Calculated properties

amorphous InGaZnO₄ quenched at 270 K/ps, Zn atom (neighbours O at 1.95, 2.07, 2.09 and 2.11 Å; nearest metal Zn at 2.75 Å; 2.35 Å from the defect) at an O vacancy (charge +1; the missing O was bonded to 2 In, 1 Ga and 1 Zn; nearest metals In at 1.9 Å, Zn at 2.3 Å, In at 2.8 Å, Ga at 3.3 Å and Ga at 3.4 Å) by LAK on r2SCAN geometries (remark: a learned potential made the glass; it may ionize in a larger cell; this form is never the stable one in HSE06) → local s spin magnetization inside the PAW sphere 0.008 electrons, np↑ − np↓ within the atomic PAW sphere 0.007 electrons, local d spin magnetization in the PAW sphere 0.008 electrons